HSE06 hybrid DFT predicts that AcSi2P2N7 in Pmn2_1 has a B (HSE06) of 126 GPa, a HSE06 shear modulus G of 99 GPa and an E (HSE06) of 234 GPa.
HSE06 hybrid DFT gives B4AsP3 in P3m1 a B (HSE06) of 167 GPa, a HSE06 shear modulus G of 165 GPa and an E (HSE06) of 372 GPa.
HSE06 hybrid DFT gives Sn3CuOs2Nb3 in Cc a B (HSE06) of 166 GPa, a HSE06 shear modulus G of 74 GPa and an E (HSE06) of 194 GPa.
HSE06 hybrid DFT gives chalcopyrite-type LiPN2 a B (HSE06) of 148 GPa, a HSE06 shear modulus G of 109 GPa and an E (HSE06) of 262 GPa.